DFT results

CH₃F on Al/Ru-terminated RuAl(110)
functional: r²SCAN+rVV10//rev-vdW-DF2
remark: the same calculation in rev-vdW-DF2 missed its lab check on binding energies; the slab's lower magnetic state isn't used
adsorption Gibbs free energy ΔG_ads(T, p) at T = 200 °C and p = 10 Pa, harmonic approximation: 0.64 eV
adsorption Gibbs free energy ΔG_ads(T, p) at T = 300 °C and p = 10 Pa, harmonic approximation: 0.84 eV
adsorption Gibbs free energy ΔG_ads(T, p) at T = 400 °C and p = 10 Pa, harmonic approximation: 1.03 eV

Hf(CH3O)(MeCp)2(CH3) adsorbed on Si-terminated HfSi(210) (axes b < c < a)
functional: r²SCAN+rVV10//rev-vdW-DF2
remark: the same calculation in rev-vdW-DF2 missed its lab check on binding energies
adsorption Gibbs free energy ΔG_ads(T, p) at T = 200 °C and p = 10 Pa, harmonic approximation: -0.33 eV
adsorption Gibbs free energy ΔG_ads(T, p) at T = 300 °C and p = 10 Pa, harmonic approximation: 0.02 eV
adsorption Gibbs free energy ΔG_ads(T, p) at T = 400 °C and p = 10 Pa, harmonic approximation: 0.37 eV

CH₃CHO on the Al-terminated (100) surface of NiAl
functional: rev-vdW-DF2
remark: this method missed its lab check on binding energies
adsorption Gibbs free energy ΔG_ads(T, p) at T = 200 °C and p = 10 Pa, harmonic approximation: -1.09 eV
adsorption Gibbs free energy ΔG_ads(T, p) at T = 300 °C and p = 10 Pa, harmonic approximation: -0.81 eV
adsorption Gibbs free energy ΔG_ads(T, p) at T = 400 °C and p = 10 Pa, harmonic approximation: -0.54 eV

Al(CH₂CHCH₂)Cl₂ on the Al-terminated (101̄1) surface of Ni₂Al₃
functional: RPBE//rev-vdW-DF2
remark: the same calculation in rev-vdW-DF2 missed its lab check on binding energies
adsorption Gibbs free energy ΔG_ads(T, p) at T = 200 °C and p = 10 Pa, harmonic approximation: -0.12 eV
adsorption Gibbs free energy ΔG_ads(T, p) at T = 300 °C and p = 10 Pa, harmonic approximation: 0.19 eV
adsorption Gibbs free energy ΔG_ads(T, p) at T = 400 °C and p = 10 Pa, harmonic approximation: 0.50 eV

SiCl₂F₂ on Si/Ti-terminated Ti₅Si₃(0001)
functional: rev-vdW-DF2
remark: this method missed its lab check on binding energies; the program warned about an electronic state
adsorption Gibbs free energy ΔG_ads(T, p) at T = 200 °C and p = 10 Pa, harmonic approximation: -0.89 eV
adsorption Gibbs free energy ΔG_ads(T, p) at T = 300 °C and p = 10 Pa, harmonic approximation: -0.63 eV
adsorption Gibbs free energy ΔG_ads(T, p) at T = 400 °C and p = 10 Pa, harmonic approximation: -0.38 eV

CH₃NHCCH adsorbed on Al/Cu-terminated θ-CuAl₂(101)
functional: rev-vdW-DF2
remark: this method missed its lab check on binding energies
adsorption Gibbs free energy ΔG_ads(T, p) at T = 200 °C and p = 10 Pa, harmonic approximation: -1.20 eV
adsorption Gibbs free energy ΔG_ads(T, p) at T = 300 °C and p = 10 Pa, harmonic approximation: -0.91 eV
adsorption Gibbs free energy ΔG_ads(T, p) at T = 400 °C and p = 10 Pa, harmonic approximation: -0.63 eV

PF3 adsorbed on Si-terminated Mo5Si3(110)
functional: rev-vdW-DF2
remark: this method missed its lab check on binding energies
adsorption Gibbs free energy ΔG_ads(T, p) at T = 200 °C and p = 10 Pa, harmonic approximation: 0.05 eV
adsorption Gibbs free energy ΔG_ads(T, p) at T = 300 °C and p = 10 Pa, harmonic approximation: 0.29 eV
adsorption Gibbs free energy ΔG_ads(T, p) at T = 400 °C and p = 10 Pa, harmonic approximation: 0.54 eV

adsorbed CHCCHCCO on Rh(100)
functional: optB88-vdW//rev-vdW-DF2
remark: the same calculation in rev-vdW-DF2 missed its lab check on binding energies
adsorption Gibbs free energy ΔG_ads(T, p) at T = 200 °C and p = 10 Pa, harmonic approximation: -4.06 eV
adsorption Gibbs free energy ΔG_ads(T, p) at T = 300 °C and p = 10 Pa, harmonic approximation: -3.73 eV
adsorption Gibbs free energy ΔG_ads(T, p) at T = 400 °C and p = 10 Pa, harmonic approximation: -3.41 eV

Al(CH₃)₂Cl adsorbate on D0₂₃-type ZrAl₃(110), Al termination
functional: RPBE//rev-vdW-DF2
remark: the same calculation in rev-vdW-DF2 missed its lab check on binding energies; some starts fell apart, so it may be short-lived
adsorption Gibbs free energy ΔG_ads(T, p) at T = 200 °C and p = 10 Pa, harmonic approximation: 0.77 eV
adsorption Gibbs free energy ΔG_ads(T, p) at T = 300 °C and p = 10 Pa, harmonic approximation: 1.05 eV
adsorption Gibbs free energy ΔG_ads(T, p) at T = 400 °C and p = 10 Pa, harmonic approximation: 1.32 eV

cyclo[CHCHCHCHCHCHCHCH] adsorbed on Al/Cu-terminated η2-CuAl(001) (axes b < c < a)
functional: RPBE//rev-vdW-DF2
remark: the same calculation in rev-vdW-DF2 missed its lab check on binding energies
adsorption Gibbs free energy ΔG_ads(T, p) at T = 200 °C and p = 10 Pa, harmonic approximation: 0.22 eV
adsorption Gibbs free energy ΔG_ads(T, p) at T = 300 °C and p = 10 Pa, harmonic approximation: 0.50 eV
adsorption Gibbs free energy ΔG_ads(T, p) at T = 400 °C and p = 10 Pa, harmonic approximation: 0.77 eV

atomic Br adsorbed on Sc/Si-terminated ScSi(010) (axes c < a < b)
functional: optB88-vdW//rev-vdW-DF2
remark: the same calculation in rev-vdW-DF2 missed its lab check on binding energies
adsorption Gibbs free energy ΔG_ads(T, p) at T = 200 °C and p = 10 Pa, harmonic approximation: -3.45 eV
adsorption Gibbs free energy ΔG_ads(T, p) at T = 300 °C and p = 10 Pa, harmonic approximation: -3.25 eV
adsorption Gibbs free energy ΔG_ads(T, p) at T = 400 °C and p = 10 Pa, harmonic approximation: -3.05 eV

SiClI₃ on Co/Si-terminated CoSi₂(110)
functional: r²SCAN+rVV10//rev-vdW-DF2
remark: the same calculation in rev-vdW-DF2 missed its lab check on binding energies
adsorption Gibbs free energy ΔG_ads(T, p) at T = 200 °C and p = 10 Pa, harmonic approximation: 0.10 eV
adsorption Gibbs free energy ΔG_ads(T, p) at T = 300 °C and p = 10 Pa, harmonic approximation: 0.37 eV
adsorption Gibbs free energy ΔG_ads(T, p) at T = 400 °C and p = 10 Pa, harmonic approximation: 0.63 eV